## Cr2Te2ClI in Pmm2
TM results
remark: doubtful: it includes the strain energy of another functional's geometry
formation energy per atom: -0.56 eV/atom

## dreyerite (bismuth vanadium tetraoxide)
LAK results
formation energy per atom: -2.21 eV/atom

## Pd6In2SnSb in #187
GAM results
formation energy per atom: -0.39 eV/atom

## rhombohedral barium metatitanate
MACE-MPA-0 (machine-learned potential) results
formation energy per atom: -3.23 eV/atom
expt.: BaTiO3 (P4mm): formation enthalpy = -1659.8 kJ/mol, or -3.4405 eV/atom (298 K)

## KAlTe2 in #66
HSE06 hybrid DFT results
formation energy per atom: -0.89 eV/atom

## Sr6ZnGa in #65
BEEF-vdW results
formation energy per atom: -0.17 eV/atom

## ordered Hf0.5Ti1.5MoGe2 in #38
OFR2 results
remark: doubtful: it includes the strain energy of another functional's geometry
formation energy per atom: -0.58 eV/atom

## SiSeS in #127
mBEEF results
formation energy per atom: 0.50 eV/atom

## Mn3CuAl4 in Pmmm
SevenNet-l3i5 (machine-learned potential) results
formation energy per atom: -0.30 eV/atom

## PdPtB in Cm
r²SCAN+rVV10 results
remark: doubtful: it includes the strain energy of another functional's geometry
formation energy per atom: -0.29 eV/atom

## Co3Pd in #187, FM
MS0 results
formation energy per atom: -0.06 eV/atom

## LuAg5 in #12
HSE06 hybrid DFT results
formation energy per atom: -0.11 eV/atom

## Sn3Zn2SeTe4 in #160
DFT (PBEsol) results
formation energy per atom: -0.26 eV/atom

## Pb3Nb2TiO9 in P-3m1
MACE-MPA-0 (machine-learned potential) results
formation energy per atom: -2.19 eV/atom

## V2Ru3 in #139
MACE-MPA-0 (machine-learned potential) results
formation energy per atom: -0.17 eV/atom

## MgPb3S3Se in #160
r2SCAN meta-GGA results
formation energy per atom: -0.86 eV/atom

## Mg3Y4Ga in #123
AM05 results
remark: doubtful: it includes the strain energy of another functional's geometry
formation energy per atom: -0.23 eV/atom

## ScNbCoSi2 in #12
AM05 results
remark: doubtful: it includes the strain energy of another functional's geometry
formation energy per atom: -0.84 eV/atom

## Ti2VAu in #40
vdW-DF3-opt1 results
formation energy per atom: -0.30 eV/atom

## KNiSbBr2Cl4 in #5
DFT (PBEsol) results
formation energy per atom: -1.01 eV/atom

## W5Cu in #12
HSE06 hybrid DFT results
formation energy per atom: 0.47 eV/atom

## Sr2ScNbO6 in #225
r2SCAN meta-GGA results
formation energy per atom: -3.45 eV/atom

## Pb2H6Zn in P21/c
rVV10 results
formation energy per atom: 0.33 eV/atom

## VAg3 in #221
r²SCAN+rVV10 results
formation energy per atom: 0.26 eV/atom